Calculated properties

DFT-LDA gives Ba3Cd2Zn4O9 (barium cadmium zinc oxide) (space group C2/m) a magnetic moment of 0.00 Bohr magnetons per atom.

r2SCAN meta-GGA gives W10NiC10 (tungsten nickel carbide) (space group P3m1) a magnetic moment of 0.00 Bohr magnetons per atom.

GGA-PBEsol gives Ca2MgH6 (space group I4/mmm) a magnetic moment of 0.00 Bohr magnetons per atom.

r2SCAN meta-GGA predicts that BaAlGe (barium aluminum germanide) (space group P-6m2) has a magnetic moment of 0.00 Bohr magnetons per atom.

r2SCAN meta-GGA gives LaRh intermetallic (space group P6_3/mmc) a magnetic moment of 0.00 Bohr magnetons per atom.

r2SCAN meta-GGA predicts that Ra2Sc2O5 (space group P4/mmm) has a magnetic moment of 0.00 Bohr magnetons per atom.

r²SCAN+rVV10 predicts that Ca3SiO (space group Pm-3m) has a magnetic moment of 0.00 Bohr magnetons per atom.

r²SCAN+rVV10 gives KYb3Si5 (potassium ytterbium silicide) (space group Cmcm) (remark: the magnetic order is undecided) a magnetic moment of 0.00 Bohr magnetons per atom.

GGA-PBE gives La2PtIn (space group Fm-3m) a magnetic moment of 0.00 Bohr magnetons per atom.

r²SCAN+rVV10 predicts that PaHfTc2 (space group Fm-3m) has a magnetic moment of 0.00 Bohr magnetons per atom.

r2SCAN meta-GGA gives TlBi(AsO4)2 (space group I-4) a magnetic moment of 0.00 Bohr magnetons per atom.

r2SCAN meta-GGA gives LiOH (space group R3m) a magnetic moment of 0.00 Bohr magnetons per atom.

r2SCAN meta-GGA gives ThAs (thorium arsenide) (space group Fm-3m) a magnetic moment of 0.00 Bohr magnetons per atom.

r²SCAN+rVV10 gives KAc3P2Te2 (space group R-3m) a magnetic moment of 0.00 Bohr magnetons per atom.

r²SCAN+rVV10 gives Ba2AuO2Br (space group Immm) a magnetic moment of 0.00 Bohr magnetons per atom.

r2SCAN meta-GGA gives RhCu4Zn intermetallic (space group Cmmm) a magnetic moment of 0.00 Bohr magnetons per atom.